DFT results

We ran DFT-HSE06 on a chlorine dopant on a carbon site adjacent to a vanadium dopant on a silicon site in 4H-silicon carbide (4H polytype, charge +1, spin 3/2, on the quasi-cubic site of C and the quasi-cubic site of Si, about Cs symmetry, nucleus: Si with 4 C at 1.85 to 1.93 Å, 2.69 Å from the atom with the most spin) (remark: the isotropic part lacks core polarization) and found that its A_iso(²⁹Si) is -11.1 MHz and its anisotropic ²⁹Si hyperfine constant b (A∥ = a + 2b) is -0.49 MHz.